Calculated properties

r2SCAN gives a $\mathrm{Sb_{Te}}$ center in tetragonal KTlTe$_{2}$ [I4/mcm, #140] (1 in 16) a substitution energy E$_{sub}$ of 1.5 eV.
HSE06 predicts that a $\mathrm{Bi_{Mo}}$ center in wolframite-type MgMoO$_{4}$ (1 in 4) (remark: doubtful: it includes the strain energy of another functional's geometry) has a substitution energy E$_{sub}$ of 7.8 eV.
PBEsol predicts that a $\mathrm{Sr_{Rb}}$ center (site 1 of 3) in monoclinic ordered Rb$_{1.5}$K$_{0.5}$AuSb [Pm, #6] (1 in 12) (remark: doubtful) has a substitution energy E$_{sub}$ of 0.1 eV.
PBEsol predicts that In substituting for Pd (13-fold site) in Pd6CuSn2 [P42/mnm] (1 in 24) has a substitution energy E$_{sub}$ of 0.9 eV.
SevenNet-l3i5 (machine-learned potential) gives a $\mathrm{S_{Te}}$ center in monoclinic VPt$_{2}$Se$_{4}$Te$_{2}$ [C2/m, #12] (1 in 6) (remark: doubtful: it includes the strain energy of another functional's geometry) a substitution energy E$_{sub}$ of -0.4 eV.
r2SCAN gives a $\mathrm{Cu_{Pt}}$ center in orthorhombic VWRhPt [Pmmm, #47] (1 in 8) a substitution energy E$_{sub}$ of 1.6 eV.
r2SCAN predicts that a $\mathrm{In_{Pd}}$ center (site 2 of 3) in monoclinic Pd$_{5}$AuAl$_{6}$ [P2/m, #10] (1 in 20) (remark: doubtful) has a substitution energy E$_{sub}$ of 2.8 eV.
PET-OMAD-S (machine-learned potential) predicts that a $\mathrm{Zr_{Ti}}$ center in tetragonal TiCuSn$_{4}$ [P4/mcc, #124] (1 in 4) has a substitution energy E$_{sub}$ of 0.1 eV.
N12 predicts that a $\mathrm{Bi_{Te}}$ center (site 1 of 4) in hexagonal ordered In$_{0.25}$Al$_{0.75}$Te [P6$_{3}$mc, #186] (1 in 24) (remark: doubtful: it includes the strain energy of another functional's geometry) has a substitution energy E$_{sub}$ of 1.6 eV.
PBEsol gives a $\mathrm{As_{O}}$ center (site 2 of 2) in minium (Pb$_{3}$O$_{4}$) (1 in 16) a substitution energy E$_{sub}$ of 3.8 eV.
HSE06 predicts that a vanadium-on-Nb substitution (site 1 of 4) in orthorhombic Nb$_{6}$WIr [Amm2, #38] (1 in 24) has a substitution energy E$_{sub}$ of 0.1 eV.
HSE06 predicts that a $\mathrm{Sc_{Ti}}$ center (site 1 of 2) in tetragonal ordered TiTa$_{0.5}$Nb$_{0.5}$C$_{2}$ [P4mm, #99] (1 in 8) (remark: doubtful: it includes the strain energy of another functional's geometry) has a substitution energy E$_{sub}$ of 0.6 eV.
r2SCAN+D3(BJ)-ATM gives a $\mathrm{Ge_{Cu}}$ center (site 1 of 2) in luzonite Cu$_{3}$AsS$_{4}$ (1 in 12) a substitution energy E$_{sub}$ of 1.4 eV.
SevenNet-l3i5 (machine-learned potential) gives Bi substituting for La in LaSbO4 [C2/c] (1 in 8) a substitution energy E$_{sub}$ of 6.0 eV.
SOGGA predicts that a $\mathrm{Cd_{Li}}$ center in hexagonal LiBa$_{2}$AgP$_{2}$ [P-6m2, #187] (1 in 4) has a substitution energy E$_{sub}$ of 0.9 eV.
r2SCAN gives a $\mathrm{Zn_{Co}}$ center (6-fold site) in inverse spinel NiCo$_{2}$O$_{4}$ [Imma, #74] (1 in 8) (remark: doubtful: the cells may differ in a second way, such as a distortion that only some of them made, so their differences needn't come from the stated change) a substitution energy E$_{sub}$ of 0.4 eV.
r2SCAN-L gives W substituting for Ta in a sheet of PtTa2Se6 (1 in 6) a substitution energy E$_{sub}$ of 1.8 eV.
r2SCAN gives a $\mathrm{Ag_{Au}}$ center in purple plague (AuAl$_{2}$) [Fm-3m, #225] (1 in 8) a substitution energy E$_{sub}$ of 1.5 eV.
HSE06 predicts that a $\mathrm{H_{O}}$ center in zircon-type LuVO$_{4}$ (1 in 24) has a substitution energy E$_{sub}$ of 4.1 eV.
SOGGA predicts that a $\mathrm{Cl_{O}}$ center (next to 3 Lu) in hexagonal La$_{2}$LuScO$_{6}$ [P-6m2, #187] (1 in 24) (remark: doubtful: it includes the strain energy of another functional's geometry) has a substitution energy E$_{sub}$ of 3.6 eV.
r2SCAN+D3(BJ) gives Sb substituting for Se (next to 2 Hf and 1 Ti) in Hf3TiS5Se3 [Cm] (1 in 9) (remark: doubtful) a substitution energy E$_{sub}$ of 2.7 eV.
AM05 predicts that a $\mathrm{Sb_{Ge}}$ center in hexagonal GeSi$_{2}$ [P6$_{3}$/mmc, #194] (1 in 12) (remark: doubtful: it includes the strain energy of another functional's geometry) has a substitution energy E$_{sub}$ of 0.9 eV.
SOGGA predicts that Au substituting for Ge in rutile GeO2 [P42/mnm] (1 in 8) has a substitution energy E$_{sub}$ of 6.7 eV.
LDA gives a $\mathrm{Fe_{Pd}}$ center (site 1 of 3) in rhombohedral Pd$_{3}$CuSe$_{6}$ [R3, #146] (1 in 12) (remark: doubtful: it includes the strain energy of another functional's geometry) a substitution energy E$_{sub}$ of 0.1 eV.